monoclinic AlCo₂LaO₅ (space group Cc, No. 9); r2SCAN+U; density: 6.26 g/cm³
Zn2Al2PN5 (space group P1); r2SCAN+rVV10; density: 4.58 g/cm³; energy above competing phases: -20 meV/atom; cohesive energy: 4.89 eV/atom
tetragonal AlGeBi (space group I4₁md, No. 109); r2SCAN+rVV10; density: 5.91 g/cm³; energy above competing phases: 99 meV/atom; cohesive energy: 3.35 eV/atom; states at Fermi level: 0.04 per eV per atom
monoclinic FeBSe₃ (space group C2/m, No. 12); r2SCAN+rVV10; density: 5.53 g/cm³; energy above competing phases: 71 meV/atom; cohesive energy: 4.09 eV/atom; states at Fermi level: 0.17 per eV per atom
cubic Pt₇Sc₄Ge₆ (space group Im3̄m, No. 229); r2SCAN; density: 11.59 g/cm³; energy above competing phases: 29 meV/atom; cohesive energy: 5.59 eV/atom; states at Fermi level: 0.44 per eV per atom
YCo2Cu (space group R-3m); r2SCAN; density: 7.55 g/cm³; cohesive energy: 4.51 eV/atom; states at Fermi level: 0.49 per eV per atom
monoclinic Ni₃Co₃Mo (space group P2₁/m, No. 11); r2SCAN; density: 9.52 g/cm³; energy above competing phases: 34 meV/atom; cohesive energy: 4.82 eV/atom; states at Fermi level: 0.71 per eV per atom
ZrRu2O6 (space group Pnnm); r2SCAN; density: 6.32 g/cm³; energy above competing phases: 86 meV/atom; cohesive energy: 5.88 eV/atom